compound; space group; case; functional; result
Y4SnPTe2; Imma; C2/m order with 46% unlike pairs; r2SCAN+SOC; N(E) within ~0.4 eV of E_F 0.303 states/eV per atom
HgSn4S2Te3; I4/mmm; -; r2SCAN+SOC; N(E) within ~0.2 eV of E_F 0.292 states/eV per atom